PBE0-D3(BJ)//ωB97X-D3(BJ) gives the gas-phase dissociative ionization e⁻ + InBr3(PMe3) → InBr2(PMe3) + Br⁺ + 2 e⁻ (remark: not checked against measurements) a 0 K thermochemical threshold energy of 15.24 eV.

B2GP-PLYP-D3(BJ)//ωB97X-D3(BJ) predicts that the gas-phase dissociative electron attachment e⁻ + BCpCl2 → BCl2 + Cp⁻ (remark: not checked against measurements) has a 0 K thermochemical threshold energy of 1.81 eV.

ωB97M-V//ωB97X-D3(BJ) gives dissociative electron attachment to gas-phase W(CO)(PH3) yielding rearranged W(PH3)⁻ and CO (remark: not checked against measurements) a 0 K thermochemical threshold energy of -0.81 eV.

PBE0-D3(BJ)//ωB97X-D3(BJ) gives the gas-phase dissociative ionization e⁻ + InMe2(NMe3) → InMe(NMe3) + CH3⁺ + 2 e⁻ (remark: not checked against measurements) a 0 K thermochemical threshold energy of 11.28 eV.

ωB97M-V//ωB97X-D3(BJ) predicts that the gas-phase dissociative electron attachment e⁻ + MgH(NMe2) → MgH + NMe2⁻ (remark: not checked against measurements) has a 0 K thermochemical threshold energy of 2.49 eV.

r²SCAN-D4//ωB97X-D3(BJ) predicts that the gas-phase electron-impact dissociative ionization HfF2Cl + e⁻ → Cl⁺ + HfF2 + 2e⁻ (remark: not checked against measurements; the spin-orbit correction may lower a closed shell slightly too much) has a 0 K thermochemical threshold energy of 18.40 eV.

ωB97M-V//ωB97X-D3(BJ) predicts that POCl⁻ formation by electron attachment to gas-phase PO2Cl with loss of a neutral oxygen atom (remark: not checked against measurements) has a 0 K thermochemical threshold energy of 3.50 eV.

ωB97M-V//ωB97X-D3(BJ) predicts that the gas-phase ion-pair formation e⁻ + MnCp(OH) → Mn(OH)⁺ + Cp⁻ + e⁻ (remark: not checked against measurements) has a 0 K thermochemical threshold energy of 8.92 eV.

CCSD(T)//ωB97X-D3(BJ) predicts that the dissociation of an isolated SiF4(NH3) molecule into SiF3(NH3) and F⁻ upon capture of a free electron (remark: not checked against measurements) has a 0 K thermochemical threshold energy of 3.61 eV.

ωB97M-V//ωB97X-D3(BJ) predicts that the gas-phase ion-pair formation e⁻ + SiBr(OMe) → SiBr⁺ + OCH3⁻ + e⁻ (remark: not checked against measurements) has a 0 K thermochemical threshold energy of 10.42 eV.

PBE0-D3(BJ)//ωB97X-D3(BJ) gives the gas-phase dissociative electron attachment e⁻ + WF5(NEt2) → WF4(NEt2)⁻ + F (remark: not checked against measurements) a 0 K thermochemical threshold energy of 3.09 eV.

PBE0-D3(BJ)//ωB97X-D3(BJ) predicts that the gas-phase dissociative ionization e⁻ + SO(OH) → S(OH)⁺ + O + 2 e⁻ (remark: not checked against measurements) has a 0 K thermochemical threshold energy of 14.33 eV.